Computed values

Calculations on Na₃ScB₂O₆ (P2₁/c) with DFT-r2SCAN yield a F_vib(50 K) of 84 meV atom⁻¹, a F_vib(100 K) of 82 meV atom⁻¹, a F_vib(200 K) of 73 meV atom⁻¹, a F_vib(298 K) of 56 meV atom⁻¹, a F_vib(600 K) of -27 meV atom⁻¹ and a F_vib(1000 K) of -190 meV atom⁻¹.

Calculations on MgCaBaSb₂ (Cmc2₁) with r²SCAN+rVV10 yield a F_vib(50 K) of 23 meV atom⁻¹, a F_vib(100 K) of 17 meV atom⁻¹, a F_vib(200 K) of -8 meV atom⁻¹, a F_vib(298 K) of -44 meV atom⁻¹, a F_vib(600 K) of -200 meV atom⁻¹ and a F_vib(1000 K) of -467 meV atom⁻¹.

Calculations on GaAgS₂ (Pna2₁) with DFT-r2SCAN yield a F_vib(50 K) of 35 meV atom⁻¹, a F_vib(100 K) of 30 meV atom⁻¹, a F_vib(200 K) of 9 meV atom⁻¹, a F_vib(298 K) of -21 meV atom⁻¹, a F_vib(600 K) of -157 meV atom⁻¹ and a F_vib(1000 K) of -395 meV atom⁻¹.

Calculations on ordered CdSe₀.₈S₀.₂ (P3m1) with r²SCAN+rVV10 yield a F_vib(50 K) of 23 meV atom⁻¹, a F_vib(100 K) of 16 meV atom⁻¹, a F_vib(200 K) of -11 meV atom⁻¹, a F_vib(298 K) of -50 meV atom⁻¹, a F_vib(600 K) of -212 meV atom⁻¹ and a F_vib(1000 K) of -486 meV atom⁻¹.

Calculations on NbTaCu₆Se₈ (F4̄3m) with DFT-r2SCAN yield a F_vib(50 K) of 28 meV atom⁻¹, a F_vib(100 K) of 23 meV atom⁻¹, a F_vib(200 K) of 2 meV atom⁻¹, a F_vib(298 K) of -30 meV atom⁻¹, a F_vib(600 K) of -173 meV atom⁻¹ and a F_vib(1000 K) of -422 meV atom⁻¹.

With r²SCAN+rVV10, we obtain for YLa₃Rb₄S₈ (R3̄m) a F_vib(50 K) of 27 meV atom⁻¹, a F_vib(100 K) of 23 meV atom⁻¹, a F_vib(200 K) of 1 meV atom⁻¹, a F_vib(298 K) of -32 meV atom⁻¹, a F_vib(600 K) of -176 meV atom⁻¹ and a F_vib(1000 K) of -427 meV atom⁻¹.

With DFT-r2SCAN, we obtain for brownmillerite GaScSr₂O₅ a F_vib(50 K) of 57 meV atom⁻¹, a F_vib(100 K) of 55 meV atom⁻¹, a F_vib(200 K) of 44 meV atom⁻¹, a F_vib(298 K) of 25 meV atom⁻¹, a F_vib(600 K) of -72 meV atom⁻¹ and a F_vib(1000 K) of -257 meV atom⁻¹.

Calculations on MnFe6Ge6 (P6/mmm) with DFT-r2SCAN yield a F_vib(50 K) of 34 meV atom⁻¹, a F_vib(100 K) of 31 meV atom⁻¹, a F_vib(200 K) of 15 meV atom⁻¹, a F_vib(298 K) of -12 meV atom⁻¹, a F_vib(600 K) of -137 meV atom⁻¹ and a F_vib(1000 K) of -363 meV atom⁻¹.

With DFT-r2SCAN, we obtain for NaPO₃NH₃ (P6₃) a F_vib(50 K) of 169 meV atom⁻¹, a F_vib(100 K) of 168 meV atom⁻¹, a F_vib(200 K) of 162 meV atom⁻¹, a F_vib(298 K) of 152 meV atom⁻¹, a F_vib(600 K) of 94 meV atom⁻¹ and a F_vib(1000 K) of -24 meV atom⁻¹.

Calculations on Au₅Ca (F4̄3m) with DFT-r2SCAN yield a F_vib(50 K) of 14 meV atom⁻¹, a F_vib(100 K) of 3 meV atom⁻¹, a F_vib(200 K) of -33 meV atom⁻¹, a F_vib(298 K) of -81 meV atom⁻¹, a F_vib(600 K) of -272 meV atom⁻¹ and a F_vib(1000 K) of -587 meV atom⁻¹.

With DFT-r2SCAN, we obtain for TaPrO₄ (P2₁/c) a F_vib(50 K) of 63 meV atom⁻¹, a F_vib(100 K) of 61 meV atom⁻¹, a F_vib(200 K) of 51 meV atom⁻¹, a F_vib(298 K) of 33 meV atom⁻¹, a F_vib(600 K) of -60 meV atom⁻¹ and a F_vib(1000 K) of -238 meV atom⁻¹.

Calculations on BaMn(PO4)2 (P-3) with r²SCAN+U yield a F_vib(50 K) of 89 meV atom⁻¹, a F_vib(100 K) of 88 meV atom⁻¹, a F_vib(200 K) of 80 meV atom⁻¹, a F_vib(298 K) of 66 meV atom⁻¹, a F_vib(600 K) of -9 meV atom⁻¹ and a F_vib(1000 K) of -160 meV atom⁻¹.

Calculations on perovskite CoNaF₃ with r²SCAN+U yield a F_vib(50 K) of 45 meV atom⁻¹, a F_vib(100 K) of 43 meV atom⁻¹, a F_vib(200 K) of 30 meV atom⁻¹, a F_vib(298 K) of 8 meV atom⁻¹, a F_vib(600 K) of -100 meV atom⁻¹ and a F_vib(1000 K) of -302 meV atom⁻¹.

With DFT-r2SCAN, we obtain for W₂Li₂O₇ (P1̄) a F_vib(50 K) of 75 meV atom⁻¹, a F_vib(100 K) of 74 meV atom⁻¹, a F_vib(200 K) of 65 meV atom⁻¹, a F_vib(298 K) of 50 meV atom⁻¹, a F_vib(600 K) of -32 meV atom⁻¹ and a F_vib(1000 K) of -195 meV atom⁻¹.

With DFT-r2SCAN, we obtain for stannite CuZn2GaSe4 (I-42m) a F_vib(50 K) of 28 meV atom⁻¹, a F_vib(100 K) of 23 meV atom⁻¹, a F_vib(200 K) of 2 meV atom⁻¹, a F_vib(298 K) of -30 meV atom⁻¹, a F_vib(600 K) of -172 meV atom⁻¹ and a F_vib(1000 K) of -420 meV atom⁻¹.

Calculations on YBiTe3 (R3m) with r²SCAN+rVV10 yield a F_vib(50 K) of 17 meV atom⁻¹, a F_vib(100 K) of 9 meV atom⁻¹, a F_vib(200 K) of -22 meV atom⁻¹, a F_vib(298 K) of -65 meV atom⁻¹, a F_vib(600 K) of -241 meV atom⁻¹ and a F_vib(1000 K) of -534 meV atom⁻¹.

Calculations on GaInZnO₄ (Cmcm) with DFT-r2SCAN yield a F_vib(50 K) of 64 meV atom⁻¹, a F_vib(100 K) of 62 meV atom⁻¹, a F_vib(200 K) of 53 meV atom⁻¹, a F_vib(298 K) of 35 meV atom⁻¹, a F_vib(600 K) of -55 meV atom⁻¹ and a F_vib(1000 K) of -229 meV atom⁻¹.

With r²SCAN+rVV10, we obtain for CdY₂S₄ thiospinel a F_vib(50 K) of 35 meV atom⁻¹, a F_vib(100 K) of 31 meV atom⁻¹, a F_vib(200 K) of 14 meV atom⁻¹, a F_vib(298 K) of -14 meV atom⁻¹, a F_vib(600 K) of -142 meV atom⁻¹ and a F_vib(1000 K) of -371 meV atom⁻¹.

With r²SCAN+rVV10, we obtain for Ga4BiAs3 (Amm2) a F_vib(50 K) of 29 meV atom⁻¹, a F_vib(100 K) of 25 meV atom⁻¹, a F_vib(200 K) of 4 meV atom⁻¹, a F_vib(298 K) of -28 meV atom⁻¹, a F_vib(600 K) of -168 meV atom⁻¹ and a F_vib(1000 K) of -414 meV atom⁻¹.

Calculations on NaBO2 (R-3c) with DFT-r2SCAN yield a F_vib(50 K) of 98 meV atom⁻¹, a F_vib(100 K) of 96 meV atom⁻¹, a F_vib(200 K) of 87 meV atom⁻¹, a F_vib(298 K) of 72 meV atom⁻¹, a F_vib(600 K) of -7 meV atom⁻¹ and a F_vib(1000 K) of -160 meV atom⁻¹.

Calculations on Sr₆GeO₈ (Fm3̄m) with DFT-r2SCAN yield a F_vib(50 K) of 48 meV atom⁻¹, a F_vib(100 K) of 46 meV atom⁻¹, a F_vib(200 K) of 33 meV atom⁻¹, a F_vib(298 K) of 12 meV atom⁻¹, a F_vib(600 K) of -94 meV atom⁻¹ and a F_vib(1000 K) of -292 meV atom⁻¹.

Calculations on Mn₂Ti (P6₃/mmc) with DFT-r2SCAN yield a F_vib(50 K) of 39 meV atom⁻¹, a F_vib(100 K) of 37 meV atom⁻¹, a F_vib(200 K) of 25 meV atom⁻¹, a F_vib(298 K) of 2 meV atom⁻¹, a F_vib(600 K) of -110 meV atom⁻¹ and a F_vib(1000 K) of -317 meV atom⁻¹.

Calculations on Al3O4F (Cc) with DFT-r2SCAN yield a F_vib(50 K) of 89 meV atom⁻¹, a F_vib(100 K) of 88 meV atom⁻¹, a F_vib(200 K) of 85 meV atom⁻¹, a F_vib(298 K) of 76 meV atom⁻¹, a F_vib(600 K) of 17 meV atom⁻¹ and a F_vib(1000 K) of -115 meV atom⁻¹.

Calculations on BaCuAs (P63/mmc) with r²SCAN+rVV10 yield a F_vib(50 K) of 21 meV atom⁻¹, a F_vib(100 K) of 16 meV atom⁻¹, a F_vib(200 K) of -10 meV atom⁻¹, a F_vib(298 K) of -47 meV atom⁻¹, a F_vib(600 K) of -204 meV atom⁻¹ and a F_vib(1000 K) of -473 meV atom⁻¹.

Calculations on PdBi (P63/mmc) with DFT-r2SCAN yield a F_vib(50 K) of 16 meV atom⁻¹, a F_vib(100 K) of 7 meV atom⁻¹, a F_vib(200 K) of -24 meV atom⁻¹, a F_vib(298 K) of -68 meV atom⁻¹, a F_vib(600 K) of -246 meV atom⁻¹ and a F_vib(1000 K) of -543 meV atom⁻¹.

Calculations on Zr₂NiS₄ (Cm) with DFT-r2SCAN yield a F_vib(50 K) of 42 meV atom⁻¹, a F_vib(100 K) of 40 meV atom⁻¹, a F_vib(200 K) of 26 meV atom⁻¹, a F_vib(298 K) of 3 meV atom⁻¹, a F_vib(600 K) of -108 meV atom⁻¹ and a F_vib(1000 K) of -315 meV atom⁻¹.

With DFT-r2SCAN, we obtain for ScCoSr₂PO₃ (P4/nmm) a F_vib(50 K) of 50 meV atom⁻¹, a F_vib(100 K) of 48 meV atom⁻¹, a F_vib(200 K) of 35 meV atom⁻¹, a F_vib(298 K) of 13 meV atom⁻¹, a F_vib(600 K) of -93 meV atom⁻¹ and a F_vib(1000 K) of -291 meV atom⁻¹.

With r²SCAN+U, we obtain for CoTe₆O₁₃ (P1̄) a F_vib(50 K) of 60 meV atom⁻¹, a F_vib(100 K) of 58 meV atom⁻¹, a F_vib(200 K) of 46 meV atom⁻¹, a F_vib(298 K) of 26 meV atom⁻¹, a F_vib(600 K) of -73 meV atom⁻¹ and a F_vib(1000 K) of -259 meV atom⁻¹.

With DFT-r2SCAN, we obtain for Ca4BiAsO (I4mm) a F_vib(50 K) of 33 meV atom⁻¹, a F_vib(100 K) of 28 meV atom⁻¹, a F_vib(200 K) of 9 meV atom⁻¹, a F_vib(298 K) of -21 meV atom⁻¹, a F_vib(600 K) of -155 meV atom⁻¹ and a F_vib(1000 K) of -392 meV atom⁻¹.

Calculations on CdZnSn2As4 (I-4) with r²SCAN+rVV10 yield a F_vib(50 K) of 27 meV atom⁻¹, a F_vib(100 K) of 22 meV atom⁻¹, a F_vib(200 K) of -1 meV atom⁻¹, a F_vib(298 K) of -35 meV atom⁻¹, a F_vib(600 K) of -183 meV atom⁻¹ and a F_vib(1000 K) of -437 meV atom⁻¹.

With DFT-r2SCAN, we obtain for Nb₇BaO₉ (P4/mmm) a F_vib(50 K) of 60 meV atom⁻¹, a F_vib(100 K) of 58 meV atom⁻¹, a F_vib(200 K) of 49 meV atom⁻¹, a F_vib(298 K) of 32 meV atom⁻¹, a F_vib(600 K) of -58 meV atom⁻¹ and a F_vib(1000 K) of -234 meV atom⁻¹.

With r²SCAN+rVV10, we obtain for HgCs₂Se₂ (Pbam) a F_vib(50 K) of 12 meV atom⁻¹, a F_vib(100 K) of 0.0 meV atom⁻¹, a F_vib(200 K) of -38 meV atom⁻¹, a F_vib(298 K) of -89 meV atom⁻¹, a F_vib(600 K) of -289 meV atom⁻¹ and a F_vib(1000 K) of -614 meV atom⁻¹.